rev-vdW-DF2 gives RaAlInBr6 (space group R3, rhombohedral) an energy of mixing from RaIn2Br6 and RaAl2Br6 in the R3 structure of -10.53 meV/atom.